Computed values

MoZnF₆ [No. 12], 2D sheet, 2 layers | HLE17 | largest on-site spin moment: 1.797 μB
IrFr₃F₆ [No. 225], Irᵢ⁰ defect, 30-atom cell | EV93 (remark: doubtful: differences from other cells or methods may come from unequal k-meshes, smearings or other settings) | largest on-site spin moment: 0.924 μB
CoCaO₂ [No. 65] | r2SCAN+rVV10 | largest on-site spin moment: 2.617 μB
OsRb₂F₂Cl₄ [No. 12] | HLE16 | largest on-site spin moment: 1.673 μB